Computed values

Crystal, Space group, Theory, ⟨ε2^inter⟩ (800–2500 nm)
Mn1 Ti5, P4/mmm, r²SCAN, 45
Ag1 Au6 Ba2 Sn1, C2/m, r²SCAN, 39
C1 Ni1 Pt1 Sc2, P4/mmm, r²SCAN, 27
Ag1 Fe1 Pd1 Pt1, P4mm, r²SCAN, 30
Ge1 Si1 Y2, P2_1/m, r²SCAN, 17
In2 Ir1 Sm1, Cmcm, r²SCAN, 25
MnFePt6, P4/mmm, r²SCAN, 42
C3 N2 Nb8, C2/m, r²SCAN, 40
Al2 Si2 Tb1, P-3m1, r²SCAN, 16
Al5 Ca2 Zn12, R-3m, r²SCAN, 66
CaRh4O8, R-3m, r²SCAN, 2.9
Pt2 Si1 Ti1, Cmcm, r²SCAN, 22
O1 Zr3, R-3c, r²SCAN, 35
Al2 Li1 Pt1, Fm-3m, r²SCAN, 12
Ag3 Cu2 Pd3, Immm, r²SCAN, 27
Al1 Ba2 Ga4 Ge3, P-4m2, r²SCAN, 31